Simulation summary

1. BaLi2Pd in Cmcm: GAM (remark: doubtful: it includes the strain energy of another functional's geometry) formation energy -0.1 eV/atom
2. Ga2Ir4Ca4SiGe in I4mm: DFT-PBEsol formation energy -0.7 eV/atom
3. BaO4 in C2/c: DFT-PBEsol formation energy -1.1 eV/atom
4. Ir2Ca3O6 in R-3c: DFT-PBEsol formation energy -1.9 eV/atom
5. BiInCu2Ni2 in P-6m2: DFT-PBEsol formation energy 0.1 eV/atom
6. cubic TiSnO3, started as Pm-3m: AM05 formation energy -2.3 eV/atom
7. Ti2S in P63/mmc: DFT-r2SCAN formation energy -1.1 eV/atom
8. Ni2CuPtFe in Pm, Pm order with 43% unlike pairs: DFT-PBEsol formation energy 0.0 eV/atom
9. In5Sb3S3 in Pmm2: PET-OMAD-S (machine-learned potential) formation energy -0.2 eV/atom
10. Ag4Pt5 in I4/m: SevenNet-l3i5 (machine-learned potential) formation energy 0.0 eV/atom
11. Cu2BeGeS4 in Ama2: TM (remark: doubtful: it includes the strain energy of another functional's geometry) formation energy -0.5 eV/atom
12. InB2P3 in P63/m: PET-OMAD-S (machine-learned potential) (remark: doubtful: it includes the strain energy of another functional's geometry) formation energy 0.2 eV/atom
13. TcKBr6 in R-3: DFT-r2SCAN (remark: doubtful: a missing or small moment may come from starting with too little spin, or none) formation energy -0.9 eV/atom
14. Al2In2ScN5 in R3m: PET-OMAD-S (machine-learned potential) formation energy -0.8 eV/atom
15. NbTa2SiC4 in P3m1: RPA@r2SCAN formation energy 0.0 eV/atom
16. CaSn2 in R-3m: DFT-PBEsol formation energy -0.5 eV/atom
17. WNb2Si3C6 in P3m1: PET-OMat-S (machine-learned potential) formation energy 0.1 eV/atom
18. AgMgRbTe2 in Cmme: DFT-PBEsol formation energy -0.7 eV/atom
19. BiTi2Zr2Sb in I4mm: DFT-HSE06 formation energy -0.6 eV/atom
20. V6PdPtSi4 in Pm: DFT-PBEsol formation energy -0.5 eV/atom
21. ZnAu2IrSc4 in R-3m: DFT-HSE06 formation energy -0.8 eV/atom
22. Sn2ZnO3 in P4mm: rev-vdW-DF2 formation energy -1.3 eV/atom
23. AlCo2V in P4/mmm: MACE-MPA-0 (machine-learned potential) formation energy -0.4 eV/atom
24. MgSnPBi in I212121: DFT-HSE06 formation energy -0.2 eV/atom
25. Pb3Te4 in R-3m: TM (remark: doubtful: it includes the strain energy of another functional's geometry) formation energy -0.2 eV/atom
26. WZr4 in I4/m: PET-OMat-S (machine-learned potential) formation energy 0.1 eV/atom
27. AgCuSeO4 in I-4: MACE-MPA-0 (machine-learned potential) (remark: doubtful: it relaxed to a cell whose proportions differ from the given one's by over 8%) formation energy -0.6 eV/atom
28. Sn3Au3CoIn2 in P3m1: vdW-DF2 (remark: not the ground state; doubtful: it includes the strain energy of another functional's geometry) formation energy 0.1 eV/atom
29. In5AgAuCu5 in Cm: SevenNet-l3i5 (machine-learned potential) formation energy 0.0 eV/atom
30. K2LiMoO3F3 in R3: DFT-PBEsol formation energy -2.5 eV/atom
31. NiPdMn2Sb2 in R3m: MACE-MPA-0 (machine-learned potential) formation energy -0.2 eV/atom
32. Pb3Ge3Si2 in R3m: vdW-DF (remark: doubtful: it includes the strain energy of another functional's geometry) formation energy 0.3 eV/atom